formula & system & theory & remark & E$_{ads}$ before reaction (negative = bound) [eV] & reaction energy relative to the separated reactants [eV] \\
\hline
Si(100)-(2×1) slab fully H-capped at the dimers, one H per dimer atom & etch step (*Si)2(*SiH)SiH + H2O2(g) → (*Si)(*SiH)SiH(OH) + *Si(OH) (H2O2 breaking the Si-Si back bond), in-plane supercell area: 1.18 nm2 & RPBE//r2SCAN+rVV10 & not checked against measurements & 0.14 & -3.15 \\